Nb2CoB2 (P4/mbm)
functional: DFT-r2SCAN
electric field gradient Vzz at Nb: 4.12 ×10²¹ V/m²
electric field gradient asymmetry η at the niobium nucleus: 0.87
Nb quadrupolar coupling magnitude: 31.9 MHz
highest ν_NQR(Nb): 4.98 MHz
electric field gradient Vzz at Co: 0.52 ×10²¹ V/m²
electric field gradient asymmetry η at the cobalt nucleus: 0.00